Calculated properties

Calculations on amorphous Si71Mg20Al9 oxide with HSE06 hybrid DFT (remark: a learned potential made the glass) yield a computed gap with tail states of 5.538 eV.
With r²SCAN+rVV10, we obtain for amorphous C83Si17 at 2.499 g/cm³ (remark: a learned potential made the glass) a Cahill-Pohl minimum thermal conductivity at 300 K of 1.7 W/(m K), a Cahill-Pohl minimum thermal conductivity at high temperature of 3.0 W/(m K), a longitudinal speed of sound of 11.2 km/s and a transverse speed of sound of 6.59 km/s.
With r²SCAN+rVV10, we obtain for non-crystalline Si$_{0.91}$Al$_{0.09}$O$_{0.387}$N$_{1.046}$ (remark: a learned potential made the glass; this method failed its lab check; its conductivities tend to be low) a Allen-Feldman thermal conductivity (100 K) of 0.493 W/(m K), a Allen-Feldman thermal conductivity (150 K) of 0.799 W/(m K), a Allen-Feldman thermal conductivity (200 K) of 1.04 W/(m K), a Allen-Feldman thermal conductivity (250 K) of 1.22 W/(m K), a Allen-Feldman thermal conductivity (400 K) of 1.53 W/(m K) and a Allen-Feldman thermal conductivity (500 K) of 1.65 W/(m K).
With r²SCAN+rVV10, we obtain for non-crystalline Si$_{44}$Se$_{56}$ (remark: a learned potential made the glass; its conductivities tend to be high) a Cahill-Pohl minimum thermal conductivity at 300 K of 0.36 W/(m K), a Cahill-Pohl minimum thermal conductivity at high temperature of 0.37 W/(m K), a longitudinal speed of sound of 2.97 km/s and a transverse speed of sound of 1.70 km/s.